First-principles data

Within ωB97M-V//PBE0-D3(BJ), the gas-phase reaction Sb(NEt2)3 → Sb(NEt2)2 + NEt2 (remark: not checked against measurements) is found to have a ΔH_diss(298 K) of the bond of 227.1 kJ mol⁻¹, a free energy change ΔG for the reaction at 298 K, 1 bar of 162 kJ mol⁻¹, a free energy change ΔG for the reaction at 500 K, 1 bar of 118 kJ mol⁻¹ and a free energy change ΔG for the reaction at 700 K, 1 bar of 74 kJ mol⁻¹.
Within HSE06 on r2SCAN geometries, an O atom (bonded to 1 In and 3 Zn; 3.59 Å from the defect) at an O vacancy (charge +2; the missing O was bonded to 1 In and 3 Zn; nearest metals In at 2.0 Å, Zn at 2.4 Å, Zn at 2.4 Å, Zn at 2.5 Å and Zn at 3.1 Å) in amorphous In-Ga-Zn oxide (In:Ga:Zn = 1:1:4) (remark: such values missed their lab check; a learned potential made the glass; the sign means little, as η is near 1) is found to have a ¹⁷O quadrupole coupling C_Q (eQV_zz/h) of -2.33 MHz.
Within PBEsol with a finer k-mesh on r2SCAN+rVV10 geometries, tetragonal (P4mm) PbTiO3(001) sandwiched between short-circuited Cu(001) electrodes (17 cation planes thick, ending in PbO, fcc Cu strained to fit the film, abrupt single-domain model) (remark: the same calculation in r2SCAN+rVV10 missed its lab check; the electrode is strained by up to 8.7%; a band edge is near the Fermi level in r2SCAN+rVV10, so carriers may spill into the film; includes any change in the interface's bonding) is found to have a switching-induced shift of the electron injection barrier (P away from minus toward the electrode) of 1.08 eV.
Within CCSD(T)//ωB97X-D3(BJ), dissociative ionization of gaseous CF3SO3H by electron impact to give CF3SO2 + OH⁺ + 2 e⁻ (parent molecule: trifluoromethanesulfonic acid) (remark: not checked against measurements) is found to have a thermodynamic energy threshold E_thr at 0 K of 16.71 eV.
Within harmonic transition-state theory on r2SCAN+rVV10//rev-vdW-DF2, the conversion of adsorbed AlI3 and adsorbed CuI into adsorbed AlI4 and adsorbed Cu on Al-terminated θ-CuAl2(001) (remark: the same calculation in rev-vdW-DF2 missed its lab check on barriers; an adsorbate has partly split; the surface itself rearranges; further bonds break past the saddle) is found to have a log10(k_rev/s⁻¹) at 300 °C, per site at unit coverages of 4.9.
Within r2SCAN + transition-state theory, V_O defect in amorphous Ga-Zn oxide, Ga/Zn = 1/5 (averaged across sites) (remark: a learned potential made the glass; not checked against measurements) is found to have a common logarithm of the vacancy jump frequency in s⁻¹ over the lowest barrier, charge state +2, at 100 °C of 2.9, a common logarithm of the vacancy jump frequency in s⁻¹ over the lowest barrier, charge state +2, at 250 °C of 5.8 and a common logarithm of the vacancy jump frequency in s⁻¹ over the lowest barrier, charge state +2, at 400 °C of 7.5.
an isolated In⁰–Pt⁰ atom pair (lowest-lying state found, central collision (b = 0), energy in the centre-of-mass frame) was studied in scalar-relativistic ωB97M-V (remark: not checked against measurements), where its r_min(E = 1000 eV) equals 0.753 angstrom and its r_min(E = 3000 eV) equals 0.555 angstrom.
Al at the Sn position in cassiterite (SnO2) (net charge 0, spin state S = 1/2, defect symmetry ~C2v) was studied in PBEsol on HSE06 geometries, where its spin population summed over all Al atoms equals -0.01 electrons, its spin population summed over all O atoms equals 1.03 electrons and its spin population summed over all Sn atoms equals -0.03 electrons.
Within LAK on r2SCAN geometries, an In atom (bonded to 5 O; 3.84 Å from the defect) at an O vacancy (charge +2; the missing O was bonded to 3 In and 1 Zn; nearest metals In at 2.1 Å, Zn at 2.5 Å, In at 2.6 Å, In at 2.6 Å and In at 3.5 Å) in In-Zn-O in the amorphous phase (In:Zn at. ratio 1:1) (remark: such values missed their lab check, which had only other elements; a learned potential made the glass; includes a lasting rearrangement of the glass) is found to have a ¹¹⁵In nuclear quadrupole coupling constant (C_Q) of -457 MHz.
A Ti monovacancy in rutile TiO2 (charge -1, spin 1/2, about C1 symmetry, nucleus: Ti with 6 O at 1.80 to 2.37 Å, 3.23 Å from the atom with the most spin) was studied in HSE06 (remark: this charge is never the stable one; the state is in doubt), where its principal value of A(⁴⁷Ti) with the smallest magnitude equals -0.46 MHz, its principal titanium-47 hyperfine parameter of intermediate magnitude equals 0.60 MHz, its largest-magnitude principal value of the ⁴⁷Ti hyperfine tensor equals 0.71 MHz and its core contribution to A_iso(⁴⁷Ti) equals -0.08 MHz.
Within r2SCAN+rVV10, (Li, Zr)-codoped GaN in the rocksalt structure (4.17% and 8.33% of cation sites, respectively) (fully relaxed, single Ga42Zr4Li2N48 SQS) is found to have a mean atomic charge of Ga from Bader analysis of 1.74 e, a mean atomic charge of Li from Bader analysis of 0.89 e, a mean atomic charge of Zr from Bader analysis of 2.40 e and a mean atomic charge of N from Bader analysis of -1.76 e.
Zn/Sn co-substituted wurtzite GaN with cation-site fractions of 4.17% Zn and 4.17% Sn (zero external stress, random alloy modelled by one Ga44Zn2Sn2N48 SQS, no domain walls) was studied in LDA (remark: not checked against measurements), where its piezoelectric stress constant e33 equals 0.85 C m⁻², its piezoelectric stress constant e31 equals -0.48 C m⁻², its piezoelectric stress constant e15 equals -0.33 C m⁻² and its e31,f equals -0.70 C m⁻².
Within HSE06 ΔSCF on r2SCAN+rVV10 geometries, a C atom (bonded to 3 H and N; one of 8 alike) of intact adsorbed Sn(NMe2)4 on amorphous InGaZnO4 with 6.9 OH per nm² (coverage 0.86 per nm²) (remark: not checked against measurements; one small patch, and a learned potential made the glass; the surface is metastable, as it has a lower form; at best metastable, as a reacted form is lower) is found to have a ΔBE(C 1s) relative to C bound to 3 H and N in TDMASn vapor of -0.35 eV.
Within PBE0-D3(BJ), the gas-phase reaction Si(vinyl)4 → SiH(vinyl)3 + C2H2 is found to have a transition-state imaginary wavenumber (magnitude) of 756 cm^-1, a RTS(C-H) for bond breaking of 1.461 angstrom, a RTS(Si-C) for bond breaking of 2.414 angstrom and a Si-H distance of the forming bond at the TS of 1.578 angstrom.
Within RPBE//rev-vdW-DF2, SiH2CH3* → CH3* + SiH2* on Si-terminated RhSi(011) (MnP type, lattice parameters b < a < c) (remark: not checked against measurements) is found to have a reaction energy relative to isolated adsorbed species, without coadsorbate interactions of -0.10 eV.
Tetrakis(dimethylamido)molybdenum adsorbed on a full inhibitor layer of acetic acid (bound by AcOH + OH* → C2H3O2* + H2O; 3.4 per nm²) on a-SiO2 with a surface OH coverage of 4.1 per nm² (slab cell with a surface area of 1.45 nm²) was studied in r2SCAN+rVV10 (remark: one patch of a glass that a learned potential made; the slab has a lower form), where its closest approach of the molecule's Mo to any inhibitor O atom equals 2.21 angstrom, its z(Mo, precursor) − z(top heavy atom, undisturbed layer) equals 0.4 angstrom and its Bader net charge of the adsorbate equals 0.18 e.
Within RPBE//rev-vdW-DF2, the reaction CH3CHCH2* → CH3CHCH* + H* on Ru(0001) is found to have an ETS − EIS, with the adsorbed reactant as initial state of 0.25 eV and an Ea,app (from the gas-phase reactant) of -0.10 eV.
Within RPBE//rev-vdW-DF2, the reaction SiH3N(CH3)2* → SiH2N(CH3)2* + H* on Ni-terminated δ-Ni2Si(100) (axes b < a < c) precovered with 1.3 iPr-amd per nm² (1.57 nm² cell, iPr-amd: N,N'-diisopropylacetamidinate) (remark: the surface itself rearranges; the layer rearranges into a higher form than its reference, and a lower one may exist) is found to have an ETS − EIS, with the adsorbed reactant as initial state of 0.44 eV.
Within RPBE//rev-vdW-DF2, Ti(NH3)I3* dissociation to Ti(NH3)I2* + I* on the TiN(100) surface exposing both N and Ti is found to have an ETS − EIS, with the adsorbed reactant as initial state of 0.41 eV.
Within r²SCAN, an O atom (bonded to 3 In and 1 Ga at 2.00 to 2.23 Å) in amorphous 3:2:1 indium-gallium-zinc oxide (quenched structure 2, no defects) (remark: such values missed their lab check; a learned potential made the glass) is found to have a ¹⁷O quadrupole coupling C_Q (eQV_zz/h) of -2.36 MHz and an electric-field-gradient (EFG) asymmetry η of 0.10.
The recoil ejection of GeH2 from the surface of (100) face of Si0.5Ge0.5, 2×1 reconstructed and covered with one hydrogen per dimer atom, after gaining 4.9 HCl units per square nanometer (kick along the outward normal to the group GeH2 as a whole, which has 1 Ge-Si and 1 Ge-Ge bonds to the surface and whose Ge lies 3.36 Å below the highest atom, 1.22 nm² cell at 0 K, one trajectory after a recoil of 5.831 eV) was studied in r2SCAN molecular dynamics, where its peak restoring force on the GeH2 group equals 3.39 eV/Å, its upward displacement of the GeH2 at maximum restoring force equals 0.970 angstrom, its off-normal angle of the GeH2 trajectory as it gets clear of the surface equals 28 degrees, its lateral KE of the ejected GeH2 as it comes clear equals 0.05 eV, its kinetic energy of GeH2 in its center-of-mass frame as it clears the surface equals 0.08 eV and its kinetic energy Ek of the slab as the GeH2 comes free of the surface equals 0.90 eV.
Within PBEsol, the band of the O-H stretch of OH bonded to Hf (one mode per cell) at the reacting site before the step O-H* + SiMe3Cl → O-SiMe3* + HCl on hydroxylated monoclinic HfO2(-111) with terminal and bridging OH densities of 2.3 and 2.3 nm⁻² respectively (A_cell = 1.3 nm²) (remark: not checked against measurements) is found to have an IR intensity per cell with the field normal to the surface of 10 km/mol.
The removal of one surface atom as Al(g) on initially unpassivated aluminum (111) surface with oxygen adsorbed to an areal density of 14.5 atoms/nm² (A = 0.83 nm² per surface cell) was studied in r2SCAN+rVV10 (remark: not checked against measurements; an upper bound), where its energy cost of removal at the easiest site found, with any ligands abstracted from the surface equals 6.51 eV.
Within r2SCAN+rVV10, lanthanum-doped wurtzite Al0.67Sc0.33N (8.33% of cation sites) ((0001)-oriented film at 0% biaxial strain, single Al28Sc16La4N48 special quasirandom structure, monodomain) (remark: this method missed its lab check) is found to have a d33,f along the film normal of 11.22 pm/V.